| crystal | system | theory | remark | result |
|---|---|---|---|---|
| gas-phase insertion Si(CH3)3(N(CH3)2) + SiF2 → CH3N(CH3)Si(CH3)2SiF2CH3 | - | r2SCAN-D4//ωB97X-D3(BJ) | - | enthalpy of reaction at 298 K -151.8 kJ/mol |
| gas-phase formation of SiCl3NHC(CH3)3 and H2 from SiHCl3 and (CH3)3CNH2 by protonolysis | - | r2SCAN-D4//ωB97X-D3(BJ) | - | enthalpy of reaction at 298 K -68.6 kJ/mol |
| gas-phase reaction Al(dmap)Cl2 → AlCl2 + dmap | dmap: 1-dimethylamino-2-propoxide | r2SCAN+rVV10//PBE0-D3(BJ) | not checked against measurements | reaction enthalpy at 298 K 555.7 kJ/mol |
| the gas-phase addition WO2Cl2 + NH3 → WO(NH2)(OH)Cl2 | - | ωB97M-V//ωB97X-D3(BJ) | not checked against measurements | enthalpy of reaction at 298 K -11.9 kJ/mol; reaction Gibbs free energy (T = 100 °C, p = 1 bar) 40.3 kJ/mol; reaction Gibbs free energy (T = 200 °C, p = 1 bar) 54.3 kJ/mol; reaction Gibbs free energy (T = 300 °C, p = 1 bar) 68.0 kJ/mol; reaction Gibbs free energy (T = 400 °C, p = 1 bar) 81.5 kJ/mol |
| gas-phase protolysis Ta((CH3)3CN)(N(CH3)2)3 + HCl → Ta((CH3)3CN)(N(CH3)2)2Cl + HN(CH3)2 | - | r2SCAN-D4//ωB97X-D3(BJ) | the same calculation in ωB97M-V missed its lab check on transition metals' reaction enthalpies | enthalpy of reaction at 298 K -95.9 kJ/mol |
| gas-phase reaction Ca(acac)2 + H2O → Ca(OH)(acac) + Hacac | acac: acetylacetonato | r2SCAN-D4//PBE0-D3(BJ) | not checked against measurements | reaction enthalpy at 298 K 123.6 kJ/mol |
| gas-phase reaction AsH2(OiPr) → AsH + iPrOH | - | ωB97M-V//PBE0-D3(BJ) | not checked against measurements | reaction enthalpy at 298 K 129.8 kJ/mol; ΔrG (298 K, 1 bar) 84 kJ/mol; ΔrG (500 K, 1 bar) 52 kJ/mol; ΔrG (700 K, 1 bar) 21 kJ/mol |
| the gas-phase reaction TaO(NMe2)3 → Ta(O)H(NMe2)2 + MeN=CH2 | - | ωB97M-V//PBE0-D3(BJ) | not checked against measurements | reaction enthalpy at 298 K 183.0 kJ/mol; ΔrG (298 K, 1 bar) 130 kJ/mol; ΔrG (500 K, 1 bar) 93 kJ/mol; ΔrG (700 K, 1 bar) 55 kJ/mol |